## MgO (Fm-3m), As on O's site, charge +1, 2 unpaired electrons, no free-carrier scattering, 1e20 defects/cm³
PBEsol (partly with r2SCAN force constants) + T-matrix and Boltzmann transport results
remark: the same calculation in r2SCAN missed its lab check on dopants that give free carriers; the defect's scattering is probably a little low; leaves out scattering by the defect's spin or reorientation
mean phonon-defect scattering rate (2 THz): 1.9 ns⁻¹
mean phonon-defect scattering rate (3 THz): 15 ns⁻¹
mean phonon-defect scattering rate (4 THz): 170 ns⁻¹
mean phonon-defect scattering rate (6 THz): 210 ns⁻¹
mean phonon-defect scattering rate (8 THz): 200 ns⁻¹
mean phonon-defect scattering rate (12 THz): 270 ns⁻¹

## alpha-gallium oxide, As_Ga center, with 1 × 10²⁰ cm⁻³ of charge-neutral defects
PBEsol (partly with r2SCAN force constants) + T-matrix and Boltzmann transport results
remark: the same calculation in r2SCAN missed its lab check
mean phonon-defect scattering rate (1.5 THz): 1.0 ns⁻¹
mean phonon-defect scattering rate (2 THz): 3.7 ns⁻¹
mean phonon-defect scattering rate (3 THz): 52 ns⁻¹
mean phonon-defect scattering rate (4 THz): 66 ns⁻¹
mean phonon-defect scattering rate (6 THz): 23 ns⁻¹
mean phonon-defect scattering rate (8 THz): 65 ns⁻¹

## zinc-blende aluminum phosphide, B_P center, 1E20 defects/cc, defect charge -2, free-carrier scattering off
HSE06 (partly with r2SCAN force constants) + T-matrix and Boltzmann transport results
remark: the same calculation in r2SCAN missed its lab check on dopants that give free carriers; the defect's scattering is probably a little low
mean phonon-defect scattering rate (1 THz): 0.027 ns⁻¹
mean phonon-defect scattering rate (1.5 THz): 0.16 ns⁻¹
mean phonon-defect scattering rate (2 THz): 0.50 ns⁻¹
mean phonon-defect scattering rate (3 THz): 2.5 ns⁻¹
mean phonon-defect scattering rate (4 THz): 16 ns⁻¹
mean phonon-defect scattering rate (6 THz): 56 ns⁻¹

## diamond cubic silicon (Fd-3m), Co_Si center, neutral charge state, 1 unpaired electron, defect concentration 1 × 10²⁰ cm⁻³
HSE06 (partly with r2SCAN force constants) + T-matrix and Boltzmann transport results
remark: the same calculation in r2SCAN missed its lab check; leaves out scattering by the defect's spin or reorientation; rough, as its electronic state depends on the k-points
mean phonon-defect scattering rate (1 THz): 4.1 ns⁻¹
mean phonon-defect scattering rate (1.5 THz): 51 ns⁻¹
mean phonon-defect scattering rate (2 THz): 660 ns⁻¹
mean phonon-defect scattering rate (3 THz): 170 ns⁻¹
mean phonon-defect scattering rate (4 THz): 160 ns⁻¹
mean phonon-defect scattering rate (6 THz): 130 ns⁻¹

## zinc-blende BP (F-43m), As on B's site, charge +2, no free-carrier scattering, 1e20 defects/cm³
HSE06 (partly with r2SCAN force constants) + T-matrix and Boltzmann transport results
remark: the same calculation in r2SCAN missed its lab check on dopants that give free carriers; from a small supercell, whose images affect the defect strongly
mean phonon-defect scattering rate (1.5 THz): 0.17 ns⁻¹
mean phonon-defect scattering rate (2 THz): 0.62 ns⁻¹
mean phonon-defect scattering rate (3 THz): 4.9 ns⁻¹
mean phonon-defect scattering rate (4 THz): 39 ns⁻¹
mean phonon-defect scattering rate (6 THz): 170 ns⁻¹
mean phonon-defect scattering rate (8 THz): 100 ns⁻¹

## 4H-SiC (P63mc), Fe on C's site, 4H polytype, quasi-cubic (k) C site, neutral, Fe relaxed off the site, like an interstitial beside a vacancy, 1e20 defects/cm³
r2SCAN + T-matrix and Boltzmann transport results
remark: this method missed its lab check
mean phonon-defect scattering rate (2 THz): 0.71 ns⁻¹
mean phonon-defect scattering rate (3 THz): 6.9 ns⁻¹
mean phonon-defect scattering rate (4 THz): 180 ns⁻¹
mean phonon-defect scattering rate (6 THz): 220 ns⁻¹
mean phonon-defect scattering rate (8 THz): 150 ns⁻¹
mean phonon-defect scattering rate (12 THz): 150 ns⁻¹

## zinc-blende GaAs (F-43m), interstitial N, charge -1, no free-carrier scattering, 1e20 defects/cm³
r2SCAN + T-matrix and Boltzmann transport results
remark: this method missed its lab check on dopants that give free carriers; the defect's scattering is probably a little low; rough, as an atom is too loosely held to be harmonic
mean phonon-defect scattering rate (0.5 THz): 0.34 ns⁻¹
mean phonon-defect scattering rate (1 THz): 19 ns⁻¹
mean phonon-defect scattering rate (1.5 THz): 140 ns⁻¹
mean phonon-defect scattering rate (2 THz): 74 ns⁻¹
mean phonon-defect scattering rate (3 THz): 52 ns⁻¹
mean phonon-defect scattering rate (4 THz): 45 ns⁻¹

## zinc-blende gallium phosphide, Sb_Ga center, with 1 × 10²⁰ cm⁻³ of charge-neutral defects
r2SCAN + T-matrix and Boltzmann transport results
remark: this method missed its lab check; its structure depends on the supercell's size
mean phonon-defect scattering rate (0.5 THz): 0.26 ns⁻¹
mean phonon-defect scattering rate (1 THz): 33 ns⁻¹
mean phonon-defect scattering rate (1.5 THz): 72 ns⁻¹
mean phonon-defect scattering rate (2 THz): 160 ns⁻¹
mean phonon-defect scattering rate (3 THz): 78 ns⁻¹

## zinc-blende indium phosphide (F-43m), Cu_i center, 1E20 defects/cc, defect charge +1, free-carrier scattering off
PBEsol (partly with r2SCAN force constants) + T-matrix and Boltzmann transport results
remark: the same calculation in r2SCAN missed its lab check on dopants that give free carriers; the defect's scattering is probably a little low; rough, as an atom is too loosely held to be harmonic
mean phonon-defect scattering rate (0.5 THz): 0.050 ns⁻¹
mean phonon-defect scattering rate (1 THz): 2.4 ns⁻¹
mean phonon-defect scattering rate (1.5 THz): 36 ns⁻¹
mean phonon-defect scattering rate (2 THz): 45 ns⁻¹
mean phonon-defect scattering rate (3 THz): 22 ns⁻¹

## monoclinic hafnium oxide, B_Hf center, 1E20 defects/cm3 of charge -1, B shifted off its lattice site (interstitial-like, adjacent vacancy), phonon scattering by carriers not included
HSE06 (partly with r2SCAN force constants) + T-matrix and Boltzmann transport results
remark: the same calculation in r2SCAN missed its lab check on dopants that give free carriers; the defect's scattering is probably a little low; the host's anharmonic force constants fit less well than usual
mean phonon-defect scattering rate (1.5 THz): 11 ns⁻¹
mean phonon-defect scattering rate (2 THz): 35 ns⁻¹
mean phonon-defect scattering rate (3 THz): 84 ns⁻¹
mean phonon-defect scattering rate (4 THz): 94 ns⁻¹
mean phonon-defect scattering rate (6 THz): 110 ns⁻¹
mean phonon-defect scattering rate (8 THz): 120 ns⁻¹

## alpha-alumina (R-3c), Au_Al center, 1E20 defects/cc, defect charge +2, free-carrier scattering off
r2SCAN + T-matrix and Boltzmann transport results
remark: this method missed its lab check on dopants that give free carriers; the defect's scattering is probably a little low
mean phonon-defect scattering rate (2 THz): 4.5 ns⁻¹
mean phonon-defect scattering rate (3 THz): 42 ns⁻¹
mean phonon-defect scattering rate (4 THz): 310 ns⁻¹
mean phonon-defect scattering rate (6 THz): 200 ns⁻¹
mean phonon-defect scattering rate (8 THz): 140 ns⁻¹
mean phonon-defect scattering rate (12 THz): 160 ns⁻¹

## indium gallium zinc oxide (R3m), Li_Zn center, ordered structure, -1 charge state, defect concentration 1×10²⁰ cm⁻³, electron-phonon scattering neglected
HSE06 (partly with r2SCAN force constants) + T-matrix and Boltzmann transport results
remark: the same calculation in r2SCAN missed its lab check on dopants that give free carriers; the defect's scattering is probably a little low; the real, disordered material conducts heat much less well
mean phonon-defect scattering rate (0.5 THz): 0.0055 ns⁻¹
mean phonon-defect scattering rate (1 THz): 0.093 ns⁻¹
mean phonon-defect scattering rate (1.5 THz): 0.48 ns⁻¹
mean phonon-defect scattering rate (2 THz): 1.7 ns⁻¹
mean phonon-defect scattering rate (3 THz): 24 ns⁻¹
mean phonon-defect scattering rate (4 THz): 39 ns⁻¹

## wurtzite AlN (P63mc), P on Al's site, neutral, 1e20 defects/cm³
r2SCAN + T-matrix and Boltzmann transport results
remark: this method missed its lab check
mean phonon-defect scattering rate (2 THz): 2.5 ns⁻¹
mean phonon-defect scattering rate (3 THz): 25 ns⁻¹
mean phonon-defect scattering rate (4 THz): 220 ns⁻¹
mean phonon-defect scattering rate (6 THz): 110 ns⁻¹
mean phonon-defect scattering rate (8 THz): 110 ns⁻¹
mean phonon-defect scattering rate (12 THz): 120 ns⁻¹

## zinc-blende aluminum antimonide, Cu_Al center, 1E20 defects/cc, defect charge -2, free-carrier scattering off
PBEsol (partly with r2SCAN force constants) + T-matrix and Boltzmann transport results
remark: the same calculation in r2SCAN missed its lab check on dopants that give free carriers; the defect's scattering is probably a little low
mean phonon-defect scattering rate (0.5 THz): 0.030 ns⁻¹
mean phonon-defect scattering rate (1 THz): 1.1 ns⁻¹
mean phonon-defect scattering rate (1.5 THz): 27 ns⁻¹
mean phonon-defect scattering rate (2 THz): 33 ns⁻¹
mean phonon-defect scattering rate (3 THz): 9.4 ns⁻¹

## wurtzite gallium nitride, Mo_Ga center, 1E20 defects/cc, defect charge +3, free-carrier scattering off
r2SCAN + T-matrix and Boltzmann transport results
remark: this method missed its lab check on dopants that give free carriers; the defect's scattering is probably a little low
mean phonon-defect scattering rate (1 THz): 0.065 ns⁻¹
mean phonon-defect scattering rate (1.5 THz): 0.35 ns⁻¹
mean phonon-defect scattering rate (2 THz): 1.2 ns⁻¹
mean phonon-defect scattering rate (3 THz): 7.3 ns⁻¹
mean phonon-defect scattering rate (4 THz): 40 ns⁻¹
mean phonon-defect scattering rate (6 THz): 83 ns⁻¹

## beta-Si3N4 (P63/m), Sb on Si's site, charge -1, Sb relaxed off the site, like an interstitial beside a vacancy, no free-carrier scattering, 1e20 defects/cm³
PBEsol (partly with r2SCAN force constants) + T-matrix and Boltzmann transport results
remark: the same calculation in r2SCAN missed its lab check on dopants that give free carriers; the defect's scattering is probably a little low; this method makes the pure crystal's conductivity far too high
mean phonon-defect scattering rate (2 THz): 5.1 ns⁻¹
mean phonon-defect scattering rate (3 THz): 200 ns⁻¹
mean phonon-defect scattering rate (4 THz): 130 ns⁻¹
mean phonon-defect scattering rate (6 THz): 150 ns⁻¹
mean phonon-defect scattering rate (8 THz): 190 ns⁻¹
mean phonon-defect scattering rate (12 THz): 150 ns⁻¹

## zinc-blende Ge0.5Si0.5 (F-43m), Pb_Ge center, ordered model, charge q = 0, n_def = 1×10²⁰ cm⁻³
r2SCAN + T-matrix and Boltzmann transport results
remark: this method missed its lab check; the real, disordered material conducts heat much less well
mean phonon-defect scattering rate (0.5 THz): 0.039 ns⁻¹
mean phonon-defect scattering rate (1 THz): 1.0 ns⁻¹
mean phonon-defect scattering rate (1.5 THz): 19 ns⁻¹
mean phonon-defect scattering rate (2 THz): 280 ns⁻¹
mean phonon-defect scattering rate (3 THz): 54 ns⁻¹
mean phonon-defect scattering rate (4 THz): 54 ns⁻¹

## zinc-blende indium arsenide, C_In center, 1E20 defects/cc, defect charge +1, free-carrier scattering off
HSE06 (partly with r2SCAN force constants) + T-matrix and Boltzmann transport results
remark: the same calculation in r2SCAN missed its lab check on dopants that give free carriers; the defect's scattering is probably a little low; from a small supercell, whose images affect the defect strongly
mean phonon-defect scattering rate (0.5 THz): 0.089 ns⁻¹
mean phonon-defect scattering rate (1 THz): 2.7 ns⁻¹
mean phonon-defect scattering rate (1.5 THz): 31 ns⁻¹
mean phonon-defect scattering rate (2 THz): 67 ns⁻¹

## bixbyite indium oxide, Se_O center, with 1 × 10²⁰ cm⁻³ of charge-neutral defects
r2SCAN + T-matrix and Boltzmann transport results
remark: this method missed its lab check
mean phonon-defect scattering rate (0.5 THz): 0.048 ns⁻¹
mean phonon-defect scattering rate (1 THz): 0.87 ns⁻¹
mean phonon-defect scattering rate (1.5 THz): 7.9 ns⁻¹
mean phonon-defect scattering rate (2 THz): 68 ns⁻¹
mean phonon-defect scattering rate (3 THz): 95 ns⁻¹
mean phonon-defect scattering rate (4 THz): 85 ns⁻¹

## monoclinic zirconia (P21/c), F_O center, O_3c site, defect charge +1, N_def = 1×10²⁰ cm⁻³, scattering by carriers omitted
PBEsol (partly with r2SCAN force constants) + T-matrix and Boltzmann transport results
remark: the same calculation in r2SCAN missed its lab check on dopants that give free carriers; the defect's scattering is probably a little low; the host's anharmonic force constants fit less well than usual
mean phonon-defect scattering rate (1.5 THz): 0.20 ns⁻¹
mean phonon-defect scattering rate (2 THz): 0.62 ns⁻¹
mean phonon-defect scattering rate (3 THz): 5.0 ns⁻¹
mean phonon-defect scattering rate (4 THz): 23 ns⁻¹
mean phonon-defect scattering rate (6 THz): 46 ns⁻¹
mean phonon-defect scattering rate (8 THz): 45 ns⁻¹

## wurtzite zinc oxide, Cu_i center, 1E20 defects/cc, defect charge +1, free-carrier scattering off
PBEsol (partly with r2SCAN force constants) + T-matrix and Boltzmann transport results
remark: the same calculation in r2SCAN missed its lab check on dopants that give free carriers; the defect's scattering is probably a little low; the longest shear waves are probably too slow
mean phonon-defect scattering rate (0.5 THz): 0.050 ns⁻¹
mean phonon-defect scattering rate (1 THz): 1.1 ns⁻¹

## c-boron nitride, Cl_N center, 1E20 defects/cc, defect charge +2, free-carrier scattering off
HSE06 (partly with r2SCAN force constants) + T-matrix and Boltzmann transport results
remark: the same calculation in r2SCAN missed its lab check on dopants that give free carriers; the defect's scattering is probably a little low; from a small supercell, whose images affect the defect strongly
mean phonon-defect scattering rate (3 THz): 0.10 ns⁻¹
mean phonon-defect scattering rate (4 THz): 0.35 ns⁻¹
mean phonon-defect scattering rate (6 THz): 2.3 ns⁻¹
mean phonon-defect scattering rate (8 THz): 12 ns⁻¹
mean phonon-defect scattering rate (12 THz): 220 ns⁻¹
mean phonon-defect scattering rate (16 THz): 110 ns⁻¹

## diamond (carbon), Re_C center, 1E20 defects/cc, defect charge -1, free-carrier scattering off
r2SCAN + T-matrix and Boltzmann transport results
remark: this method missed its lab check on dopants that give free carriers
mean phonon-defect scattering rate (4 THz): 71 ns⁻¹
mean phonon-defect scattering rate (6 THz): 290 ns⁻¹
mean phonon-defect scattering rate (8 THz): 65 ns⁻¹
mean phonon-defect scattering rate (12 THz): 56 ns⁻¹
mean phonon-defect scattering rate (16 THz): 120 ns⁻¹
mean phonon-defect scattering rate (24 THz): 120 ns⁻¹

## rutile germanium dioxide (P42/mnm), As_Ge center, 1E20 defects/cc, defect charge +1, free-carrier scattering off
HSE06 (partly with r2SCAN force constants) + T-matrix and Boltzmann transport results
remark: the same calculation in r2SCAN missed its lab check on dopants that give free carriers; the defect's scattering is probably a little low; the change in the bonds probably reaches beyond the atoms calculated
mean phonon-defect scattering rate (1.5 THz): 0.036 ns⁻¹
mean phonon-defect scattering rate (2 THz): 0.12 ns⁻¹
mean phonon-defect scattering rate (3 THz): 0.79 ns⁻¹
mean phonon-defect scattering rate (4 THz): 3.6 ns⁻¹
mean phonon-defect scattering rate (6 THz): 19 ns⁻¹
mean phonon-defect scattering rate (8 THz): 25 ns⁻¹

## wurtzite BeO (P63mc), Si on Be's site, neutral, 1e20 defects/cm³
r2SCAN + T-matrix and Boltzmann transport results
remark: this method missed its lab check
mean phonon-defect scattering rate (3 THz): 170 ns⁻¹
mean phonon-defect scattering rate (4 THz): 58 ns⁻¹
mean phonon-defect scattering rate (6 THz): 210 ns⁻¹
mean phonon-defect scattering rate (8 THz): 170 ns⁻¹
mean phonon-defect scattering rate (12 THz): 140 ns⁻¹
mean phonon-defect scattering rate (16 THz): 150 ns⁻¹

## wurtzite InN (P63mc), Ge on In's site, charge +1, no free-carrier scattering, 1e20 defects/cm³
HSE06 (partly with r2SCAN force constants) + T-matrix and Boltzmann transport results
remark: the same calculation in r2SCAN missed its lab check on dopants that give free carriers; the defect's scattering is probably a little low
mean phonon-defect scattering rate (0.5 THz): 0.0094 ns⁻¹
mean phonon-defect scattering rate (1 THz): 0.15 ns⁻¹
mean phonon-defect scattering rate (1.5 THz): 0.80 ns⁻¹
mean phonon-defect scattering rate (2 THz): 2.7 ns⁻¹
mean phonon-defect scattering rate (3 THz): 25 ns⁻¹
mean phonon-defect scattering rate (4 THz): 50 ns⁻¹

## cubic BAs (F-43m), Cr on B's site, neutral, 3 unpaired electrons, 1e20 defects/cm³
r2SCAN + T-matrix and Boltzmann transport results
remark: this method missed its lab check; leaves out scattering by the defect's spin or reorientation; rough, as an atom is too loosely held to be harmonic
mean phonon-defect scattering rate (1.5 THz): 48 ns⁻¹
mean phonon-defect scattering rate (2 THz): 30 ns⁻¹
mean phonon-defect scattering rate (3 THz): 60 ns⁻¹
mean phonon-defect scattering rate (4 THz): 150 ns⁻¹
mean phonon-defect scattering rate (6 THz): 88 ns⁻¹
mean phonon-defect scattering rate (8 THz): 76 ns⁻¹

## B3 aluminum arsenide, Sb_As center, with 1 × 10²⁰ cm⁻³ of charge-neutral defects
r2SCAN + T-matrix and Boltzmann transport results
remark: this method missed its lab check
mean phonon-defect scattering rate (0.5 THz): 0.0075 ns⁻¹
mean phonon-defect scattering rate (1 THz): 0.16 ns⁻¹
mean phonon-defect scattering rate (1.5 THz): 1.4 ns⁻¹
mean phonon-defect scattering rate (2 THz): 13 ns⁻¹
mean phonon-defect scattering rate (3 THz): 50 ns⁻¹
mean phonon-defect scattering rate (4 THz): 33 ns⁻¹